Computed values

dimanganese phosphide (Mn$_{2}$P) in Cmcm; r2SCAN; largest atomic moment 3.31 μB; magnetisation 0.00 T; size of the spin polarisation at Fermi level 0.00 %; lead of parallel spins over the best other order -179 meV per magnetic atom [measured: Mn2P (hexagonal, P-62m): ordered moment 1.68 μB (for Mn, 4.2 K, Mn II site)]
TiCu$_{3}$P$_{2}$ in P4/nmm; r²SCAN+rVV10; computed band gap 0.0 eV
(103) Sr$_{2}$MgMn$_{2}$As$_{2}$O$_{2}$ surface in I4/mmm; r2SCAN; surface energy 0.9 J/m2
Te$_{2}$S$_{4}$ in C2/m, light: 520, lifetime: 1, gap: HSE06, bands: semilocal; HSE06, with r²SCAN's spin-orbit correction; computed band gap in the cell 2.08 eV
potassium tetrathioarsenate (K$_{3}$AsS$_{4}$) in Pnma; HSE06; formation energy -1.0 eV/atom
Sr$_{2}$Bi$_{2}$NiMnGe$_{2}$O$_{12}$ in Cc; r2SCAN; formation energy -1.9 eV/atom
TiSb2O7 in Pnma, no spin; r²SCAN+rVV10; density 6.01 g/cm³; cohesive energy 5.07 eV/atom
YFeC in P4$_{2}$/mmc, double counting: fixed, bands: r2scan, kelvin: 600; r²SCAN+DMFT at 600 K with a fixed double counting, paramagnetic; paramagnet's gap by DMFT 0.0 eV; paramagnet's largest lasting local moment along one axis by DMFT 0.89 μB; largest instantaneous local moment along one axis by DMFT 1.87 μB